transition-state theory on ωB97M-V//r2SCAN+rVV10 gives the etch step (*O)2SiF2 + HF(g) + NH3(g) → (*O)SiF3 + *OH + NH3(g) (HF breaking the Si-O back bond, with NH3 as the proton's relay; once the site has reacted with 1 HF) on amorphous SiO2 surface with an OH density of 4.1 nm⁻² (starting geometry around one Si atom: Si-F bonds of 1.57 and 1.57 Å, Si-O bonds of 1.61 and 1.61 Å, in a cell of 1.45 nm²) (remark: r2SCAN+rVV10 missed its lab check on barriers; one patch of a glass that a learned potential made; one site of one small amorphous model; the products lie above the transition state; the surface is metastable, as it has a lower form) a log10 of the rate coefficient in s⁻¹ for crossing the activation barrier from the adsorbed state, 25 °C of 3.4, a log10 of the rate coefficient in s⁻¹ for crossing the activation barrier from the adsorbed state, 250 °C of 7.5 and a log10 of the rate coefficient in s⁻¹ for crossing the activation barrier from the adsorbed state, 600 °C of 9.7.